Computed values

formula, system, method, remark, "d(ET − EV)/dp, +1/0 level [meV/GPa]", "pressure coefficient of the (+1/0) transition level relative to the conduction band, as depth below the CBM [meV/GPa]"
α-quartz silica, "K_{i}–C_{Si} complex, in its lowest form at each charge", hybrid DFT (HSE06), depends on the cell's size; not checked against measurements, 286, -181